First-principles data

Task: estimate the LAK on r²SCAN geometries result for an O atom (bonded to 1 In and 3 Zn; 3.14 Å from the defect) at interstitial H (charge -1; as a hydroxyl; nearest metals Zn at 2.5 Å, Zn at 2.5 Å, Ga at 2.7 Å, In at 2.9 Å and Ga at 3.0 Å) in amorphous InGaZnO4 (remark: such values missed their lab check; a learned potential made the glass; it may ionize in a larger cell; metals trap two of the electrons, and in HSE06 such forms are almost never as stable as charge +1).
Answer: C_Q (e²qQ/h) of ¹⁷O 2.38 MHz